tetragonal InPdCoHf in P42/mmc | GGA-PBEsol | density ρ: 11.94 g cm⁻³ | average nearest-neighbor distance: 2.747 angstrom
hexagonal MnNb3O6 in P6322 | r²SCAN | ΔH_f: -2.5 eV atom⁻¹
tetragonal PbPd2Sc2 in P4/mbm | GGA-PBEsol | average volume per atom: 19 Å³/atom
orthorhombic Mo2Nb2CN2 in Imm2 | r²SCAN | ΔH_f: -0.6 eV atom⁻¹